monoclinic Li5VSi2O8 (#4) by r2SCAN+U => incompressibility 78 GPa
orthorhombic YVFe11 (#44) by r²SCAN => incompressibility 144 GPa